[r²SCAN-D4//ωB97X-D3(BJ)] gas-phase ion-pair formation e⁻ + Sc(MeCp)2 → Sc(MeCp)⁺ + MeCp⁻ + e⁻ (remark: not checked against measurements): thermochemical threshold energy at 0 K = 8.15 eV
[ωB97M-V//ωB97X-D3(BJ)] gas-phase dissociative ionization e⁻ + GeMe3(OMe) → GeMe2(OMe)⁺ + CH3 + 2 e⁻ (remark: not checked against measurements): thermochemical threshold energy at 0 K = 9.71 eV
[B2GP-PLYP-D3(BJ)//ωB97X-D3(BJ)] the gas-phase dissociative ionization e⁻ + ZnBr → Zn + Br⁺ + 2 e⁻ (remark: not checked against measurements): thermochemical threshold energy at 0 K = 13.30 eV
[r²SCAN-D4//ωB97X-D3(BJ)] gas-phase ion-pair formation e⁻ + ZnMe(OSiH3) → ZnMe⁺ + SiH3O⁻ + e⁻ (remark: not checked against measurements): thermochemical threshold energy at 0 K = 8.86 eV
[r²SCAN-D4//ωB97X-D3(BJ)] the gas-phase dissociative electron attachment e⁻ + GeH2MeCl → GeH2Cl⁻ + CH3 (remark: not checked against measurements): thermochemical threshold energy at 0 K = 0.88 eV
[PBE0-D3(BJ)//ωB97X-D3(BJ)] gas-phase DEA channel SeH(SH) + e⁻ → SeH⁻ + SH (remark: not checked against measurements): thermochemical threshold energy at 0 K = 0.31 eV
[CCSD(T)//ωB97X-D3(BJ)] gas-phase dissociative ionization e⁻ + Zn(SMe) → Zn⁺ + SMe + 2 e⁻ (remark: not checked against measurements): thermochemical threshold energy at 0 K = 10.34 eV
[r²SCAN-D4//ωB97X-D3(BJ)] gas-phase dissociative ionization e⁻ + Ti(MeCp)Br3 → Ti(MeCp)Br2⁺ + Br + 2 e⁻ (remark: not checked against measurements): thermochemical threshold energy at 0 K = 10.54 eV
[CCSD(T)//ωB97X-D3(BJ)] the gas-phase dissociative ionization e⁻ + HNO → NO⁺ + H + 2 e⁻ (remark: not checked against measurements): thermochemical threshold energy at 0 K = 11.21 eV
[B2GP-PLYP-D3(BJ)//ωB97X-D3(BJ)] gas-phase dissociative ionization e⁻ + GaMe(hfac) → GaMe + hfac⁺ (rearranged) + 2 e⁻, hfac: hexafluoroacetylacetonato (remark: not checked against measurements): thermochemical threshold energy at 0 K = 13.49 eV
[PBE0-D3(BJ)//ωB97X-D3(BJ)] dissociative electron attachment to gas-phase PCl yielding Cl⁻ and P (remark: not checked against measurements): thermochemical threshold energy at 0 K = -0.05 eV
[B2GP-PLYP-D3(BJ)//ωB97X-D3(BJ)] gas-phase dissociative electron attachment e⁻ + Hf(NMe2)3(OMe) → Hf(NMe2)2(OMe) + NMe2⁻ (remark: not checked against measurements): thermochemical threshold energy at 0 K = 3.69 eV
[r²SCAN-D4//ωB97X-D3(BJ)] gas-phase DEA channel Rh(CO)(NH₃) + e⁻ → Rh(NH₃)⁻ + CO (remark: not checked against measurements): thermochemical threshold energy at 0 K = 2.64 eV
[B2GP-PLYP-D3(BJ)//ωB97X-D3(BJ)] dissociative ionization of gaseous AsH₂I into AsH₂ + I⁺ + 2 e⁻ by electron impact (remark: not checked against measurements): thermochemical threshold energy at 0 K = 12.29 eV
[ωB97M-V//ωB97X-D3(BJ)] dissociative electron attachment to gas-phase Si(CF₃)₂ forming CF₃⁻ and Si(CF₃) (remark: not checked against measurements): thermochemical threshold energy at 0 K = 1.25 eV
[ωB97M-V//ωB97X-D3(BJ)] dissociative electron ionisation of an isolated ReOF₅ molecule into ReF₅⁺, atomic oxygen and 2 outgoing electrons (remark: not checked against measurements): thermochemical threshold energy at 0 K = 15.01 eV
[B2GP-PLYP-D3(BJ)//ωB97X-D3(BJ)] gas-phase ion-pair formation e⁻ + Te(OMe) → Te⁻ + OCH3⁺ (rearranged) + e⁻ (remark: not checked against measurements): thermochemical threshold energy at 0 K = 7.46 eV
[PBE0-D3(BJ)//ωB97X-D3(BJ)] gas-phase ion-pair formation e⁻ + SiH3(dmae) → SiH3⁻ + dmae⁺ (rearranged) + e⁻, dmae: 2-dimethylaminoethoxo (remark: not checked against measurements): thermochemical threshold energy at 0 K = 8.12 eV
[CCSD(T)//ωB97X-D3(BJ)] gas-phase dissociative ionization e⁻ + AlH3(thf) → AlH2(thf) + H⁺ + 2 e⁻, thf: tetrahydrofuran (remark: not checked against measurements): thermochemical threshold energy at 0 K = 17.32 eV
[ωB97M-V//ωB97X-D3(BJ)] gas-phase dissociative electron attachment e⁻ + BMe3(NCMe) → BMe2(NCMe)⁻ + CH3, NCMe: acetonitrile (remark: not checked against measurements): thermochemical threshold energy at 0 K = 1.85 eV
[B2GP-PLYP-D3(BJ)//ωB97X-D3(BJ)] gas-phase dissociative electron attachment e⁻ + MoCl4(PMe3) → MoCl4⁻ + PMe3 (remark: not checked against measurements): thermochemical threshold energy at 0 K = -1.06 eV
[B2GP-PLYP-D3(BJ)//ωB97X-D3(BJ)] the gas-phase dissociative ionization e⁻ + MgH2 → MgH⁺ + H + 2 e⁻ (remark: not checked against measurements): thermochemical threshold energy at 0 K = 9.84 eV
[B2GP-PLYP-D3(BJ)//ωB97X-D3(BJ)] the gas-phase dissociative electron attachment e⁻ + Ti(C5Me5)(OMe)3 → Ti(C5Me5)(OMe)2 + OCH3⁻ (remark: not checked against measurements): thermochemical threshold energy at 0 K = 2.40 eV
[r²SCAN-D4//ωB97X-D3(BJ)] gas-phase dissociative ionization e⁻ + Hf(OMe)4(NCMe) → Hf(OMe)3(NCMe) + OCH3⁺ (rearranged) + 2 e⁻, NCMe: acetonitrile (remark: not checked against measurements): thermochemical threshold energy at 0 K = 11.36 eV